Simulation summary

Calculations on TiPt5Zn2 (#139) with r2SCAN yield a mean Bader charge (Ti) of 1.70 e, a mean Bader charge (Pt) of -0.59 e and a mean Bader charge (Zn) of 0.63 e.

Calculations on Zr2Fe21B6 (#225) with r2SCAN yield a states at the Fermi level per eV per atom of its element (Zr 4d) of 0.27, a states at the Fermi level per eV per atom of its element (Fe 3d) of 0.57 and a states at the Fermi level per eV per atom of its element (B 2p) of 0.14.

With r2SCAN, we obtain for BaMgAgAu (#160) a shear modulus of 18.4 GPa, a Young's modulus of 48.0 GPa, a Poisson ratio of 0.31, a density of 6.99 g/cm³, a hydrostatic bulk modulus of 40.3 GPa and a universal anisotropy index of 0.25.

Calculations on K2HgGeTe4 (#121) with r2SCAN+rVV10 yield a hole mass (in the ab plane) of 0.71 m_e and a hole mass (along c) of 1.0 m_e.

With r2SCAN, we obtain for La2Rh2Ge (#15) an interband ε2 (0.5 eV) of 50, an interband ε2 (0.75 eV) of 36, an interband ε2 (1 eV) of 33, an interband ε2 (1.25 eV) of 26, an interband ε2 (1.5 eV) of 22 and an interband ε2 (2 eV) of 20.

Calculations on TaCu4Zn5 (#123) with r2SCAN yield a permittivity at 633 nm (ε1) of -9.0 and a permittivity at 633 nm (ε2) of 8.6.

Calculations on CrNiIr (#11) with r2SCAN yield an elastic constant (C11) of 360 GPa, an elastic constant (C12) of 97.2 GPa, an elastic constant (C13) of 149 GPa, an elastic constant (C22) of 443 GPa, an elastic constant (C23) of 125 GPa and an elastic constant (C33) of 429 GPa.

Calculations on RbTlBiBr6 (#149) with HSE06 yield a theoretical least direct gap of 0.87 eV and a theoretical band gap with spin-orbit coupling of 0.70 eV.